r²SCAN predicts that Cs2Ba2HfNb2O10 [Fmm2, No. 42] has a ρ_calc of 6.43 g/cc, a decomposition energy ΔEd (compound minus competing phases) of 0 meV/atom and a cohesive energy Ec of 6.20 eV per atom. r²SCAN predicts that Cu6TaO8 [I422] has a ρ_calc of 6.02 g/cc, a decomposition energy ΔEd (compound minus competing phases) of 124 meV/atom, a cohesive energy Ec of 4.77 eV per atom and a N(EF) of 0.31 per eV per atom.